First-principles data

1. C2H5N7O4 (No. 14): r2SCAN+D3(BJ) longest distance from N to its first shell of neighbours 1.398 Å
2. TaPd (P4/nmm), -2% uniaxial strain along [100]: DFT-PBEsol density of states within about 0.2 eV of the Fermi level 0.568 states/eV per atom, mean Fermi velocity 4.367 10⁵ m/s, energy relative to the unstrained cell 2.440 meV/atom, uniaxial stress, positive in tension -2.175 GPa
3. B2SbAs (No. 8), +3% strain applied along the [100] axis: DFT-PBEsol computed smallest direct gap 0.397 eV
4. WCoNi2Al4 (P4/mmm): DFT-r2SCAN formation energy -0.36 eV per atom
5. VSe2 (P63mc): HSE06+D3(BJ) (remark: doubtful) computed band gap 0.32 eV
6. C6H4BCl3N2Se (No. 12), 6 GPa: HSE06+D3(BJ) computed band gap 1.90 eV
7. Hf4ZrS6Se4 (P3m1), at 1 GPa: TPSSh computed smallest direct gap 1.880 eV
8. Ca4Zr4O11 (Amm2): MACE-MPA-0 (machine-learned potential) lowest optical phonon at the zone centre (negative if imaginary) 76.31 cm⁻¹
9. Os2B3 (P63/mmc): DFT (LDA) density of states within about 0.2 eV of the Fermi level 0.181 states/eV per atom
10. Nb3W2Mo3 (Immm): DFT-r2SCAN volume 16.5 Å³ per atom
11. CsAlS2 (No. 15): DFT-HSE06 computed smallest direct gap 4.516 eV, shear modulus (Hill average) 7.69 GPa, Young's modulus (Hill average) 19.81 GPa, Poisson's ratio (Hill average) 0.288, longitudinal speed of sound in a polycrystal 2.977 km/s, transverse speed of sound in a polycrystal 1.624 km/s
12. W3Si2 (P4/mbm), +1% biaxial strain in the (001) plane: DFT-HSE06 density of states within about 0.2 eV of the Fermi level 0.365 states/eV per atom, energy relative to the unstrained cell 3.023 meV/atom, mean in-plane stress, positive in tension 3.509 GPa